r²SCAN gives the (001) surface of Bi2B8O15 (space group P-1) (ending in O over BiB2O3) an outer atoms move out from slab middle (O) of -0.23 Å.